{"compound": "clean Si(001)-2×1, strained by −3.0% in its plane", "system": "neutral Ge atom on Si's site, 2.22 nm² cell", "method": "r2SCAN+rVV10", "average Ge–host bond length for Ge in the sixth atomic layer [Å]": 2.36, "mean length of the Ge atom's bonds to the host (in the ninth atomic layer) [Å]": 2.36}